Calculated properties

We ran HSE06 on a vacancy–H defect pair (V_{Si}–Hᵢ) in hafnon (HfSiO₄) (remark: the host may rearrange around v_Si–H_i(+1); v_Si(+2) can rearrange into a lower defect; the host may rearrange around v_Si(+2); v_Si can rearrange into a lower defect) and found that its binding energy (positive if they attract) (Fermi level at the valence band's top) is 2.01 eV.
We ran r2SCAN+rVV10 with HSE06 band edges on an interstitial H atom in orthorhombic Ag2 Ge1 S2 Te1 in Imm2 and found that its transition level above valence band (+1/-1) is 0.82 eV and its transition level below conduction band (+1/-1) is 0.17 eV.